First-principles data

orthorhombic Hf2MnNi2 (space group Immm, #71) by PBEsol → V/N 14.9 Å³ per atom
cubic LaZrMn4 (space group F-43m, #216), superlattice with a 1 + 1 repeat by PET-OMat-S (machine-learned potential) → shear modulus (VRH average) 22.28 GPa, Young's modulus (Voigt–Reuss–Hill average) 61.75 GPa, highest zone-center phonon frequency of the computed cell 241.8 cm⁻¹, VRH Poisson's ratio 0.386, speed of sound (longitudinal, polycrystalline) 3.923 km/s, speed of sound (shear waves, polycrystal) 1.692 km/s
orthorhombic V2IrRh (space group Cmmm, #65), superlattice with a 1 + 1 repeat by rev-vdW-DF2 (remark: doubtful: it includes the strain energy of another functional's geometry) → formation enthalpy -0.47 eV atom⁻¹
tetragonal Mn2Fe4SiGe (space group P4/mmm, #123), superlattice with a 2 + 2 repeat by PBEsol+DMFT → maximum dynamically screened moment of a d shell in the paramagnetic state 2.331 Bohr magnetons, maximum equal-time d-shell moment 2.840 Bohr magnetons